Ti(N(CH3)2)2Cl2 adsorbed on Al-terminated γ-TiAl(110) precovered with 3.7 CH3CH(CH2)CH3 per nm², 1.37 nm² cell by rev-vdW-DF2 (remark: this method missed its lab check on clean surfaces; the surface itself rearranges; may include a further rebuilding of the surface) → adsorption energy E_ads (negative = bound) -0.54 eV
SiH3CH3 adsorbate on the Si-terminated (011) surface of IrSi (axis setting b < a < c) precovered with 8.9 Cl atoms per nm², surface cell area 1.57 nm² by RPBE//rev-vdW-DF2 (remark: the same calculation in rev-vdW-DF2 missed its lab check on clean surfaces) → adsorption energy E_ads (negative = bound) 0.14 eV
CO on the (100) surface of iridium by r2SCAN+rVV10//rev-vdW-DF2 (remark: the same calculation in rev-vdW-DF2 missed its lab check) → adsorption energy E_ads (negative = bound) -2.48 eV, formation energy w.r.t. CH4(g) + H2O(g) + H2(g) 0.59 eV
InMe3 adsorbed on fluorinated rutile GeO2(110), with 5.6 terminal F and 5.6 bridging F per nm², coverage 0.93 per nm², intact by r2SCAN+rVV10 (remark: not checked against measurements; partly dissociated, with a bond stretched by over 18%; the gap nearly closes, so it's sensitive to the cell and method; depends on the slab's thickness; at best metastable, as a reacted form is lower in r2SCAN+rVV10) → adsorption energy (negative if bound) -0.84 eV
SiH2(NHtBu)2 adsorbed on chlorinated rutile TiO2(110), with 2.6 terminal Cl and 2.6 bridging Cl per nm², associative (non-dissociative) adsorption at 0.44 nm⁻² by HSE06-D3//r2SCAN+rVV10 (remark: not checked against measurements; depends on the slab's thickness; at best metastable, as a reacted form is lower in r2SCAN+rVV10; a bond of the surface opens) → adsorption energy (negative if bound) -1.59 eV
Ru(dmpd)2 adsorbed on Ru(10-15) precovered with 5.9 CO per nm², 1.69 nm² cell, dmpd: 2,4-dimethylpentadienyl by r2SCAN+rVV10//rev-vdW-DF2 (remark: the same calculation in rev-vdW-DF2 missed its lab check on clean surfaces) → adsorption energy E_ads (negative = bound) -4.14 eV
MoO2Cl2 adsorbed on GaAs(100)-(2×2), ending in As dimers with one H each, coverage 0.78 per nm², intact by ωB97M-V//r2SCAN+rVV10 (remark: not checked against measurements) → adsorption energy (negative if bound) -0.88 eV
SiH4* on F-precovered Rh(111), 11.9 F nm⁻², surface cell area 1.01 nm² by optB88-vdW//rev-vdW-DF2 (remark: the same calculation in rev-vdW-DF2 missed its lab check on clean surfaces; it may split as it lands) → adsorption energy E_ads (negative = bound) -0.92 eV
ZrCp(NMe2)3 adsorbed on fluorinated rutile SnO2(110), with 4.7 terminal F and 4.7 bridging F per nm², associative (non-dissociative) adsorption at 0.78 nm⁻² by r2SCAN+rVV10 (remark: not checked against measurements; the gap nearly closes, so it's sensitive to the cell and method; a lower structure may have been missed; depends on the slab's thickness; at best metastable, as a reacted form is lower in r2SCAN+rVV10) → adsorption energy (negative if bound) -2.02 eV
O3 on 4H-SiC(000-1) terminated by one H atom per surface C atom, associative (non-dissociative) adsorption at 1.02 nm⁻² by RPBE-D3//r2SCAN+rVV10 (remark: not checked against measurements; the gap nearly closes, so it's sensitive to the cell and method) → adsorption energy (negative if bound) -0.57 eV
H2O* on F-precovered Mo(321), 10.8 F nm⁻², surface cell area 1.11 nm² by r2SCAN+rVV10//rev-vdW-DF2 (remark: the same calculation in rev-vdW-DF2 missed its lab check on clean surfaces) → adsorption energy E_ads (negative = bound) -0.59 eV
AlH2(Me-amd) adsorbed on Al-terminated Ni2Al3(10-11), Me-amd: N,N'-dimethylacetamidinate by r2SCAN+rVV10//rev-vdW-DF2 (remark: the same calculation in rev-vdW-DF2 missed its lab check) → adsorption energy E_ads (negative = bound) -3.15 eV, formation energy relative to Al(s), CH4(g), NH3(g) and H2(g) 1.60 eV
SiMe3Cl adsorbed on AlN(0001), with OH on three in four of the top Al atoms and H2O on the rest, associative (non-dissociative) adsorption at 1.00 nm⁻² by rev-vdW-DF2//r2SCAN+rVV10 (remark: not checked against measurements; the slab has an unscreened polarization field; the surface is metastable, as it has a lower form) → adsorption energy (negative if bound) -0.40 eV
Mo(C6H6)2 adsorbed on Si-terminated Mo5Si3(110) by optB88-vdW//rev-vdW-DF2 (remark: the same calculation in rev-vdW-DF2 missed its lab check) → adsorption energy E_ads (negative = bound) -1.20 eV, formation energy w.r.t. Mo(s) + CH4(g) + H2(g) 12.93 eV
RuCp2 adsorbed on diamond(111), with one H on each top C atom, associative (non-dissociative) adsorption at 1.14 nm⁻² by RPBE-D3//r2SCAN+rVV10 (remark: not checked against measurements) → adsorption energy (negative if bound) -0.46 eV
CF4 adsorbed on fluorinated bixbyite Y2O3(111), with 3.1 bridging F per nm², coverage 0.52 per nm², intact by RPBE-D3//r2SCAN+rVV10 (remark: not checked against measurements) → adsorption energy (negative if bound) -0.18 eV
SiH3CH3 surface species on tetragonal MoSi2(110) with Mo and Si in the outermost layer by RPBE//rev-vdW-DF2 (remark: the same calculation in rev-vdW-DF2 missed its lab check) → adsorption energy E_ads (negative = bound) -0.53 eV, formation energy w.r.t. CH4(g) + SiH4(g) + H2(g) -0.21 eV
AlBr* on Al-terminated D0₂₃ (tI16) ZrAl3(110) by optB88-vdW//rev-vdW-DF2 (remark: the same calculation in rev-vdW-DF2 missed its lab check; some starts fell apart, so it may be short-lived) → adsorption energy E_ads (negative = bound) -1.82 eV, formation energy w.r.t. Al(s) + HBr(g) + H2(g) -1.63 eV
adsorbed CH3CHCH2 on the Si-terminated (111) surface of CoSi2 at a preadsorbed Si coverage of 16.1 atoms nm⁻², surface cell area 1.12 nm² by rev-vdW-DF2 (remark: this method missed its lab check on clean surfaces) → adsorption energy E_ads (negative = bound) -1.23 eV, change in E_ads with respect to the pristine surface (positive = less strongly bound) -0.58 eV
Zr(NEtMe)4 adsorbed on GaN(0001), with NH2 on three in four of the top Ga atoms and NH3 on the rest, associative (non-dissociative) adsorption at 0.95 nm⁻² by r2SCAN+rVV10 (remark: not checked against measurements; the slab has an unscreened polarization field) → adsorption energy (negative if bound) -0.95 eV
PH3 on the bare NiO(100) surface, associative (non-dissociative) adsorption at 0.73 nm⁻² by rev-vdW-DF2//r2SCAN+rVV10 (remark: not checked against measurements; no Hubbard U) → adsorption energy (negative if bound) -0.88 eV
atomic N adsorbed on β-Si3N4(0001) with 6.0 Cl and 6.0 NH per nm², adsorbate loading of 0.67 per nm² by rev-vdW-DF2//r2SCAN+rVV10 (remark: not checked against measurements; at best metastable, as a reacted form is lower in r2SCAN+rVV10; a bond of the surface opens) → adsorption energy (negative if bound) -1.44 eV, E_ads (vs. ½ N2) 3.71 eV
MoO2Cl2/a-Ta2O5 with 4.7 surface OH groups per nm², associative (non-dissociative) adsorption at 0.79 nm⁻² by rev-vdW-DF2//r2SCAN+rVV10 (remark: not checked against measurements; distant slab atoms move, so it may depend on the cell's size; one small patch, and a learned potential made the glass; the surface is metastable, as it has a lower form) → adsorption energy (negative if bound) -1.29 eV
adsorbed RuCl2(CO)3 on the Al-terminated (100) surface of RuAl at a preadsorbed Al coverage of 14.9 atoms nm⁻², surface cell area 1.61 nm² by optB88-vdW//rev-vdW-DF2 (remark: the same calculation in rev-vdW-DF2 missed its lab check on clean surfaces; the surface itself rearranges; it may split as it lands; the layer is metastable) → adsorption energy E_ads (negative = bound) -4.47 eV
CH2CNH on a NiSi(010) surface terminated by both Ni and Si atoms (indexed with b < a < c) by RPBE//rev-vdW-DF2 (remark: the same calculation in rev-vdW-DF2 missed its lab check) → adsorption energy E_ads (negative = bound) -1.92 eV, formation energy w.r.t. CH4(g) + NH3(g) + H2(g) 2.51 eV
SiF4 adsorbed on Si-terminated PtSi(011) (axes b < a < c) precovered with 10.1 Si per nm², 1.58 nm² cell by RPBE//rev-vdW-DF2 (remark: the same calculation in rev-vdW-DF2 missed its lab check on clean surfaces) → adsorption energy E_ads (negative = bound) 0.10 eV, change in E_ads with respect to the pristine surface (positive = less strongly bound) 0.00 eV
I-precovered (5.9 atoms/nm²), Si-terminated C54-TiSi2(111) with adsorbed SiH3N(CH3)2, surface cell area 1.36 nm² by RPBE//rev-vdW-DF2 (remark: the same calculation in rev-vdW-DF2 missed its lab check on clean surfaces; an adsorbed state may be short-lived; the layer has a lower arrangement that the search missed) → adsorption energy E_ads (negative = bound) 0.43 eV
W(CH3)6 adsorbed on Si-terminated tetragonal WSi2(112) precovered with 4.8 I per nm², 1.24 nm² cell by r2SCAN+rVV10//rev-vdW-DF2 (remark: the same calculation in rev-vdW-DF2 missed its lab check on clean surfaces) → adsorption energy E_ads (negative = bound) -0.43 eV, change in E_ads with respect to the pristine surface (positive = less strongly bound) 0.17 eV
ZrCl4 adsorbed on bare tetragonal SrTiO3(001), SrO-ended, coverage 0.83 per nm², intact by RPBE-D3//r2SCAN+rVV10 (remark: not checked against measurements; the real surface's reconstruction is left out; a bond of the surface opens) → adsorption energy (negative if bound) -4.30 eV
AlI3 adsorbed on Al-terminated Al3Ti(110) precovered with 17.1 Al per nm², 1.4 nm² cell by optB88-vdW//rev-vdW-DF2 (remark: the same calculation in rev-vdW-DF2 missed its lab check on clean surfaces; the surface itself rearranges) → adsorption energy E_ads (negative = bound) -1.67 eV
Cu(dmap)2 adsorbed on Al-terminated θ-CuAl2(001) precovered with 2.7 CH3CH(CH2)CH3 per nm², 1.83 nm² cell, dmap: 1-dimethylamino-2-propoxide by rev-vdW-DF2 (remark: this method missed its lab check on clean surfaces; the surface itself rearranges; the layer rearranges into a higher form than its reference, and a lower one may exist; the search may have missed a lower arrangement of the layer) → adsorption energy E_ads (negative = bound) -4.07 eV
SiCl4 adsorbed on Ru/Si-terminated CsCl-type RuSi(110) precovered with 14.4 Si per nm², surface cell area 0.97 nm² by rev-vdW-DF2 (remark: this method missed its lab check on clean surfaces) → adsorption energy E_ads (negative = bound) -0.42 eV, change in E_ads with respect to the pristine surface (positive = less strongly bound) -0.01 eV